compound, case, theory, remark, shortest edge of the pseudocubic cell [Å], middle edge of the pseudocubic cell [Å], longest edge of the pseudocubic cell [Å]
"antipolar orthorhombic Hf0.5Zr0.5O2 (Pbca) with 12.5 cat.% La, 6.25 cat.% Ge and charge-compensating oxygen vacancies (3.12% of O sites)", "stress-free, one quasi-random Hf13Zr13La4Ge2O62 cell", DFT (PBEsol), not checked against measurements, 5.086, 5.138, 5.254
antipolar orthorhombic (Pbca) HfO2 with Ba on 6.25% of the cation sites and compensating vacancies on 3.12% of the O sites, "stress-free, one quasi-random Hf30Ba2O62 cell", r²SCAN+rVV10, not checked against measurements, 4.987, 5.111, 5.267
P42/nmc HfO2 containing 6.25 cation% Sn and non-compensating O vacancies on 1.56% of the O sublattice, "stress-free, one quasi-random Hf30Sn2O63 cell", r2SCAN meta-GGA, "not checked against measurements; the tetragonal cell is distorted, and is tetragonal only on average", 5.072, 5.076, 5.215
antipolar orthorhombic (Pbca) HfO2 with Sn on 6.25% of the cation sites and uncompensated vacancies on 3.12% of the O sites, "stress-free, one quasi-random Hf30Sn2O62 cell", r2SCAN meta-GGA, not checked against measurements, 4.989, 5.088, 5.236
ZrO2:Ca (3.12 cat%) in the monoclinic P21/c phase with compensating V_O on 1.56% of sites, "clamped to the polar phase's (001) plane at -2% biaxial strain, in its own lowest orientation, one quasi-random Zr31CaO63 cell", DFT (PBEsol), not checked against measurements, 4.953, 5.154, 5.383
polar Pca2₁ phase of Hf0.5Zr0.5O2 with 3.12 cat.% Ca and compensating vacancies on 1.56% of O sites, "clamped to the polar phase's (111) plane at 0% biaxial strain, in its own lowest orientation, one quasi-random Zr16Hf15CaO63 cell", DFT (PBEsol), not checked against measurements, 5.044, 5.076, 5.243
antipolar orthorhombic (Pbca) ZrO2 with Ca on 3.12% of the cation sites and Mo on 3.12% of the cation sites, "stress-free, one quasi-random Zr30CaMoO64 cell", r²SCAN+rVV10, not checked against measurements, 5.034, 5.088, 5.260
nonpolar orthorhombic Pbcn polymorph of HfO2 at cation fractions of 3.12% Lu and 3.12% Ta, "stress-free, one quasi-random Hf30LuTaO64 cell", DFT-LDA, not checked against measurements, 4.882, 5.151, 5.649
"P42/nmc tetragonal Hf0.5Zr0.5O2, Ga on 6.25% of cation sites, compensating O vacancies on 1.56% of O sites", "clamped to the polar phase's (111) plane at -3% biaxial strain, in its own lowest orientation, one quasi-random Hf15Zr15Ga2O63 cell", DFT (PBEsol), "not checked against measurements; the tetragonal cell is distorted, and is tetragonal only on average", 5.076, 5.086, 5.255
"gadolinium-doped Hf0.5Zr0.5O2, antipolar orthorhombic phase (Pbca), 6.25% of cation sites doped, 1.56% of oxygen sites vacant as compensation", "clamped to the polar phase's (111) plane at +3% biaxial strain, in its own lowest orientation, one quasi-random Hf15Zr15Gd2O63 cell", DFT (PBEsol), not checked against measurements, 5.123, 5.124, 5.301
tetragonal (P42/nmc) Hf0.5Zr0.5O2 with Ni on 9.38% of the cation sites and compensating vacancies on 4.69% of the O sites, "stress-free, one quasi-random Zr15Hf14Ni3O61 cell", DFT-LDA, "not checked against measurements; the tetragonal cell is distorted, and is tetragonal only on average", 4.999, 5.006, 5.059
"P42/nmc tetragonal HfO2, Ca on 9.38% of cation sites, compensating O vacancies on 4.69% of O sites", "stress-free, one quasi-random Hf29Ca3O61 cell", r2SCAN meta-GGA, "not checked against measurements; the tetragonal cell is distorted, and is tetragonal only on average; nearer to cubic than to tetragonal", 5.114, 5.117, 5.121
"strontium-doped Hf0.5Zr0.5O2, antipolar orthorhombic phase (Pbca), 3.12% of cation sites doped, 1.56% of oxygen sites vacant as compensation", "stress-free, one quasi-random Zr16Hf15SrO63 cell", r²SCAN+rVV10, not checked against measurements, 5.018, 5.094, 5.255
P21/c ZrO2 with 12.5% of the cations replaced by Y and 12.5% by Nb, "stress-free, one quasi-random Zr24Y4Nb4O64 cell", DFT (PBEsol), not checked against measurements, 5.138, 5.225, 5.303
Hf0.5Zr0.5O2 (Pca2₁) doped with Ge at 6.25% of the cation sublattice, "clamped to the polar phase's (001) plane at -1% biaxial strain, in its own lowest orientation, one quasi-random Hf15Zr15Ge2O64 cell", r2SCAN meta-GGA, not checked against measurements, 4.978, 5.094, 5.249
"tetragonal P42/nmc Hf0.5Zr0.5O2 with Al and Ta substituting 12.5% and 12.5% of the cations, respectively", "stress-free, one quasi-random Hf12Zr12Al4Ta4O64 cell", DFT-LDA, "not checked against measurements; the tetragonal cell is distorted, and is tetragonal only on average", 4.970, 4.995, 5.153